Computed values

Q: What does r2SCAN+rVV10 give for co-substituted Mg_Al–O_N pair at the 180° (11-20) DW in wurtzite-phase AlN (armchair polarity inversion boundary, defect pair with q = 0 at (0.333, 0.667, 0) and (-0.333, 0.333, 0) in nonpolar parent coordinates, areal pair density 1/(107 Å²)) (remark: not checked against measurements)?
A: The binding energy to the wall (positive if they attract) is 0.098 eV and the size of its energy difference between the two domains is 0.000 eV.

Task: estimate the r2SCAN+rVV10 result for 180° domain wall on (010) in ferroelectric orthorhombic Pca2_1 HfO2 with La substituted for Hf at the wall (no sign change of the tetragonal X2⁻ mode, polar layers in register, net charge -1, defect at fractional position (0, 0, 0) of the nonpolar parent, wall area 53 Å² per defect) (remark: not checked against measurements; uncorrected for its images' field, which can attract the wall).
Answer: binding energy to the wall (positive if they attract) 0.273 eV and size of its energy difference between the two domains 0.000 eV